First-principles data

Mg7Li (P-6m2, hexagonal), Cu_Mg center (site 3 of 3), +0.5% (0001) epitaxial strain, dopant fraction 1/21 by SevenNet-0 (machine-learned potential) → substitution energy E_sub 0.21 eV
Zn3SO2 (Cmc21), (110) surface, 10.4 Å film by PW91 (remark: doubtful: it includes the strain energy of another functional's geometry) → surface energy σ 0.68 J m⁻²
VPBr (P63mc, hexagonal), nanosheet, number of layers: 3 by PBE+D3(BJ) → DOS near E_F (about ±0.2 eV) 0.858 states/eV per atom, spin polarisation near the Fermi level -25.45 %, max. atomic spin moment m_s 0.362 μ_B
NaCl-type YS, (001) surface, 16.6 Å thin film by r2SCAN+rVV10 → vacuum work function 2.31 eV
Ga2In4Se3S3, nanosheet by PBE0@PBE → CBM depth below vacuum 3.98 eV
W2MoN3 (P-6m2), neutral B interstitial, under +2% of biaxial strain in the (0001) plane, 24-atom cell, from the pure elements by PBEsol → formation energy E_f 1.30 eV
Mn3CoIr2Ge6 (Cmmm) by MACE-MPA-0 (machine-learned potential) → cell volume per atom 15.6 Å^3/atom
ZnCd4S3Se2 (Imm2, orthorhombic), (100) surface, 4.1 Å thin film by LDA → calculated energy band gap 2.15 eV
wurtzite InSb, (11-20) surface, 11.4 Å thin film by HSE06 → CBM depth below vacuum 3.60 eV; vs observed: InSb (F-43m): electron affinity 4.59 eV (300 K)
rock salt MgS (Fm-3m, cubic), (001) surface, 15.5 Å thin film by HSE06@PBE → ionization energy 6.13 eV
PbZnO2 (P21/m) by MACE-MPA-0+D3(BJ) (machine-learned potential) → formation energy from the elements -1.29 eV per atom
WSSe, Sb_S center in a sheet, 1 out of 12 by HSE06 (remark: doubtful) → CBM depth below vacuum 5.00 eV
SnHfSe4 (C2/m, monoclinic) by PET-MAD-S 1.6+D3(BJ) (machine-learned potential) → cell volume per atom 25.9 Å^3/atom
CoNiSi2 (Pmn21), (100) surface, 4.8 Å film by PBE → surface energy σ 1.94 J m⁻²
spinel Ge3N4, neutral Va_Ge center (4-fold site), supercell of 28 atoms by HSE06@PBE → calculated widest band gap in the vicinity of the Fermi level 1.411 eV, calculated energy separation between the highest filled and lowest empty states 1.175 eV
γ-AlTi by PBE → unit cell dimension a 2.824 Å, lattice parameter c 4.064 Å, theoretical density 3.834 g/cc, average distance from each atom to its closest neighbor 2.824 Å, smallest interatomic separation 2.824 Å; vs observed: AlTi (tetragonal P4/mmm): a = 2.831, c = 4.067 Å (phase in multiphase Ta-doped Ti-Al alloy, XRD Rietveld refinement); AlTi (γ, tetragonal, P4/mmm): density 3.84 g/cm³
NbSSe (P63mc, hexagonal) by PET-OMAD-S (machine-learned potential) (remark: doubtful: it includes the strain energy of another functional's geometry) → formation energy from the elements -1.00 eV per atom
CoNiGeSi (P21), (100) surface, 4.6 Å film by PBE → calculated energy band gap 0.00 eV
Nb (Im-3m), (110) surface, 4.6 Å film by PBE (remark: doubtful: it includes the strain energy of another functional's geometry) → surface energy σ 2.19 J m⁻²; vs observed: Nb (Im-3m): mean surface energy 2.1 J/m² (high temperature, near melting point)
Tl2Y6SiC (Fm-3m, cubic) by PBEsol → cell volume per atom 26.1 Å^3/atom
HfVO4 (Cmmm), (010) surface, 13.3 Å film by revPBE (remark: doubtful) → net magnetization 0.17 Bohr magnetons per atom
SnGeSe2 (Pmc21), sheet, 3 layers by LDA (remark: doubtful) → CBM depth below vacuum 4.57 eV
AlGa3As4 (Cm, monoclinic), (010) surface, 7.9 Å thin film by PBE0@PBE → ionization energy 5.98 eV
In2Na (P6/mmm, hexagonal), (10-11) surface, 5.5 Å thin film by PBE → DOS near E_F (about ±0.2 eV) 0.722 states/eV per atom
RuCuAl4 (P4/mmm) by MS2 → DOS near E_F (about ±0.4 eV) 0.367 states/eV per atom
MgZn2Si3N6 (Cm) by PBE+D3(BJ) → cell volume per atom 10.6 Å^3/atom
AuScGe (P63mc, hexagonal), (10-10) surface, 3.7 Å thin film by r2SCAN → vacuum work function 4.53 eV
rock-salt ZnO (Fm-3m), F substituting for O, 1 in 16 by PBE → unit cell dimension a 4.362 Å, average distance from the impurity site to the 6 nearest atoms 2.282 Å, volume change per atom 2.327 %
Ga5P2As3 (R3m, rhombohedral), (11-20) surface, 7.9 Å thin film by PBEsol+D3 → CBM depth below vacuum 3.99 eV
Sc4BaSi3 (P4/mmm, tetragonal), neutral Si_i center, supercell of 32 atoms by PBE → DOS near E_F (about ±0.4 eV) 0.640 states/eV per atom
HfSnS4 (C2/m) by PBE+D3(BJ) → mean interlayer d-spacing 5.801 Å
Cu2BaPAs (I4mm, tetragonal), Si_As center, 1 out of 5 by PBEsol → DOS near E_F (about ±0.4 eV) 0.399 states/eV per atom